Calculated properties

CsPt$_8$Si$_8$ [C2/m] | r²SCAN | theoretical band gap 0.00 eV
Tm2Be2O5 [P-1], interstitial H | the study of a defect (r2SCAN, against HSE06's band edges) | defect formation energy at mid-gap under the most favorable growth conditions 0.40 eV